Calculated properties

La3RuPt2Sn3 [P-62m, no. 189] / r²SCAN / bulk modulus B 101 GPa
BaSrNbO4 [I4mm, no. 107] / r²SCAN / bulk modulus B 131 GPa
CaCu(CO3)2 [P-1, no. 2] / r²SCAN / bulk modulus B 83 GPa
Ti2WSn [P4/mmm, no. 123] / r²SCAN / bulk modulus B 166 GPa